a search for hops corrected by DFT (r²SCAN+U+rVV10 and a learned potential, which alone relaxed some or all structures) predicts that Rb$_3$FeCl$_5$ [I422, tetragonal] has a chlorine vacancy migration energy for three-dimensional diffusion of 1.109 eV.